Calculated properties

EV93 predicts that a monoclinic Li<sub>2</sub>PbGeS<sub>3</sub>Se(010) slab (space group Cm) (13.8 Å film) has an electron affinity (EA) of 2.46 eV. HSE06 hybrid DFT predicts that monoclinic WInO<sub>4</sub> (space group C2/m) has a ΔH<sub>f</sub> of -1.87 eV/atom. HSE06 hybrid DFT predicts that InGaS3 (space group Cc) has an onset energy of strong light absorption (abs. coeff. 10/μm) of 4.062 eV, a reflectivity R(λ = 589 nm) of 16.36 %, a refractive index at 589 nm of 2.358, an extinction coefficient k at 589 nm of 0.000, a refractive index at 193 nm of 2.477 and an extinction coefficient k at 193 nm of 1.300. rev-vdW-DF2 gives a hexagonal La<sub>3</sub>RhAl<sub>3</sub>Sn<sub>2</sub>(10-10) slab (space group P-62m) (19.3 Å film) a mean density of states in a window of roughly ±0.2 eV centred on E<sub>F</sub> of 0.505 states/eV per atom. MACE-MPA-0 (machine-learned potential) predicts that rhombohedral ZnAlAsSe (space group R3m) (remark: without LO-TO splitting) has a highest Γ-point phonon frequency of 345 cm^-1. r2SCAN meta-GGA gives tetragonal FeCo<sub>2</sub>PtNi<sub>4</sub> (space group P4mm) a unit cell dimension a of 3.566 Å and a lattice parameter c of 7.184 Å. r2SCAN meta-GGA gives neutral rhenium on the lithium site (Re<sub>Li</sub>) in LiNbO3-type LiReO<sub>3</sub> (40-atom cell) (remark: doubtful: the result may have an error that comes from the set-up or the analysis) a mean outward relaxation of the nearest neighbours around the defect of -0.186 Å. DFT (PBEsol) predicts that a (001) slab of Sr<sub>2</sub>Pd (about 10 Å thick, with La for the outermost Sr) has an electron work function of 2.53 eV. r2SCAN meta-GGA predicts that BeHgS4Zn2 (space group R3m, No. 160) has a ΔH<sub>f</sub> of -0.77 eV/atom. DFT-LDA predicts that a (110) slab of Ta<sub>2</sub>W (about 9 Å thick ({611} on the underlying cubic axes), with Mo for the outermost W) has an electron work function of 4.13 eV. DFT-LDA predicts that the (11-20) surface of KIrS2 (space group R-3m) (3.7 Å film) has an electron work function of 2.72 eV. r2SCAN meta-GGA predicts that monoclinic TiV<sub>4</sub>Cr (space group C2/m) has an average volume per atom of 13.5 Å³ per atom. CHGNet 0.3.0 (machine-learned potential) gives a monoclinic FePdNi<sub>4</sub>(110) slab (space group C2/m) (9.6 Å film) a surface energy per unit area of 1.57 J/m². N12 predicts that the (11-20) surface of Hf4AuGeN2 (space group P-6m2) (8.0 Å film) has a mean density of states in a window of roughly ±0.2 eV centred on E<sub>F</sub> of 0.538 states/eV per atom. HISS predicts that a monoclinic TlHClBr(010) slab (space group Cm) (10.0 Å film) has an IP of 6.96 eV. HSE06 hybrid DFT predicts that a germanium-on-phosphorus substitution (Ge<sub>P</sub>) (8-fold site) in monoclinic Sr<sub>3</sub>Cd<sub>2</sub>P<sub>4</sub> (space group C2/m) (1 in 16) (remark: doubtful: it includes the strain energy of another functional's geometry) has a substitution energy E<sub>sub</sub> of 1.21 eV. r2SCAN+SOC predicts that hexagonal CdSnS<sub>2</sub> (space group P6<sub>3</sub>mc) (remark: doubtful: it includes the strain energy of another functional's geometry) has a ΔH<sub>f</sub> of -0.53 eV/atom. DFT (PBEsol) predicts that a vanadium-on-hafnium substitution in tetragonal hafnium oxide (6.25% V) has a theoretical energy of the lowest unoccupied state relative to the highest occupied state of 0.127 eV. r2SCAN meta-GGA predicts that a cadmium-on-palladium substitution (Cd<sub>Pd</sub>) in tetragonal Y<sub>2</sub>CoPdC (space group P4/mmm) (1 in 6) has a mean density of states in a window of roughly ±0.4 eV centred on E<sub>F</sub> of 0.452 states/eV per atom. MS1 predicts that a germanium-on-silicon substitution (Ge<sub>Si</sub>) (8-fold site) in tetragonal Sc<sub>2</sub>Pt<sub>4</sub>AlSi<sub>3</sub> (space group P-4m2) (1 in 12) (remark: doubtful: it includes the strain energy of another functional's geometry) has a substitution energy E<sub>sub</sub> of 0.13 eV. DFT (PBEsol) predicts that a neutral Al vacancy (10-fold site) in SrAl (space group Cmcm) (32-atom cell, Al-rich) has an E<sub>form</sub> of 1.07 eV. SevenNet-l3i5 (machine-learned potential) gives tetragonal TaNb<sub>4</sub>CN<sub>4</sub> (space group I4mm) a ΔH<sub>f</sub> of -0.86 eV/atom. HSE06 hybrid DFT predicts that a tetragonal Mg<sub>3</sub>Sc<sub>4</sub>Rh(110) slab (space group P4/mmm) (6.9 Å film) (remark: doubtful) has a net spin moment of 0.16 μB/atom. r2SCAN meta-GGA gives a neutral Hg vacancy (site 3 of 3) in Hg3Zn5S7Se (space group P3m1) (48-atom cell, from the pure elements) an E<sub>form</sub> of 2.25 eV. r2SCAN+SOC predicts that a monoclinic Ti<sub>4</sub>Mo<sub>3</sub>(110) slab (space group C2/m) (8.0 Å film) has an electron work function of 3.45 eV. r2SCAN meta-GGA predicts that Ca5Au4In (space group P4/mmm) has an average volume per atom of 24.4 Å³ per atom. r2SCAN meta-GGA predicts that a tetragonal TiAu<sub>2</sub>Cu(110) slab (space group P4/mmm) (4.2 Å film) has a mean density of states in a window of roughly ±0.2 eV centred on E<sub>F</sub> of 0.598 states/eV per atom and a spin polarization P close to the Fermi level of 30.87 %. DFT-LDA predicts that Al substituting for Ga (site 6 of 8) in Ga8P7As (space group P3m1) (1 in 24) has a theoretical largest eigenvalue gap in the neighborhood of the Fermi level of 0.995 eV and a theoretical energy of the lowest unoccupied state relative to the highest occupied state of 0.995 eV. WC predicts that cubic thallium hexafluorogermanate (Tl<sub>2</sub>GeF<sub>6</sub>) (space group Fm-3m) (remark: doubtful: it includes the strain energy of another functional's geometry) has a ΔH<sub>f</sub> of -2.22 eV/atom. EAM (force field) predicts that hexagonal CuCoAl (space group P-62m) has an average volume per atom of 13.1 Å³ per atom. HSEsol predicts that the (11-20) surface of CsClF6 (space group R-3) (15.8 Å film) has an electron affinity (EA) of 4.30 eV. r2SCAN meta-GGA predicts that a (100) slab of Cr<sub>5</sub>Mn (about 13 Å thick ({100} on the underlying cubic axes), with Ti for the outermost Cr) (remark: doubtful) has a mean density of states in a window of roughly ±0.2 eV centred on E<sub>F</sub> of 0.525 states/eV per atom, a spin polarization P close to the Fermi level of 3.27 % and a maximum site-projected spin moment of 2.989 μ_B.